DFT results

- calcium magnesium metasilicate (CaMgSi2O6) (P1, #1): r2SCAN density 3.01 g/cm³, energy above competing phases 32 meV/atom, cohesive energy 6.18 eV/atom [expt.: CaMgSi2O6 (diopside, monoclinic, C2/c): density 3.25 g/cm³]